First-principles data

IrSn<sub>2</sub> in Fm-3m, cubic, at 1 GPa; PBEsol; a-axis lattice constant: 6.322 Å; mass density: 11.30 g/cc; average nearest-neighbor distance ⟨d<sub>NN</sub>⟩: 2.737 Å; shortest Ir–X distance (X in the first shell): 2.737 Å; longest Ir bond length in the first coordination shell: 2.737 Å; dilatation ΔV/V: -0.746 % [measured: IrSn2 (fluorite type, Fm-3m) at ambient pressure: a = 6.338 Å]
Ga<sub>2</sub>Al<sub>2</sub>N<sub>3</sub>Sb in Pm, monoclinic; PBE; D(E) averaged from about 0.2 eV below to about 0.2 eV above E<sub>F</sub>: 0.235 states/eV per atom
Ta<sub>4</sub>CN<sub>3</sub> in Cmmm, orthorhombic; PBE; mass density: 14.77 g/cc; average nearest-neighbor distance ⟨d<sub>NN</sub>⟩: 2.187 Å; a-axis lattice constant: 6.266 Å; lattice constant b: 8.873 Å; lattice parameter c: 3.145 Å; average of the 6 shortest interatomic distances from the Ta site: 2.220 Å
InGaAs<sub>2</sub> in Cm, monoclinic, uniaxially strained by -1.2% along [100]; MACE-MPA-0 (machine-learned potential); average volume per atom: 26.7 Å3/atom
MoAl3 in I4/mmm; SevenNet-l3i5 (machine-learned potential); E<sub>f</sub>: -0.38 eV/atom
CaPt<sub>5</sub> in P6/mmm, hexagonal, at the lattice parameters of BaPt<sub>5</sub>; PBE; D(E) averaged from about 0.2 eV below to about 0.2 eV above E<sub>F</sub>: 0.664 states/eV per atom
Hf<sub>3</sub>Ti<sub>5</sub>N<sub>8</sub> in Pmmm, orthorhombic, uniaxially strained by +0.8% along [100]; PBE; longest Hf bond length in the first coordination shell: 2.223 Å; strain averaged over the two transverse directions: -0.128 %
GaB<sub>3</sub>N<sub>2</sub>P<sub>2</sub> in Imm2, orthorhombic, biaxially strained by +1.6% in the (010) plane, cell otherwise fixed; LDA; theoretical energy band gap: 1.37 eV
Y<sub>2</sub>GaAlN<sub>4</sub> in P3m1, trigonal; MACE-MPA-0 (machine-learned potential); E<sub>f</sub>: -1.06 eV/atom
Mo<sub>3</sub>S<sub>4</sub>Se<sub>2</sub>, free-standing 2D crystal, both in-plane lattice constants changed by +0.5%; SevenNet-0 (machine-learned potential) (remark: without LO-TO splitting); highest Γ-point phonon frequency: 422 cm^-1
2H-tin disulfide, under biaxial strain of +1% in the (0001) plane; HSE06@PBE; theoretical min. direct gap: 2.258 eV [measured: unstrained SnS2 (CdI2 type, P-3m1): smallest direct gap = 2.88 eV (single crystal, forbidden direct transitions, optical absorption)]
Mg<sub>3</sub>MnZn<sub>2</sub>O<sub>6</sub> in P3m1, trigonal, P3m1-ordered, unlike-pair fraction 12%; PBEsol; average volume per atom: 12.1 Å3/atom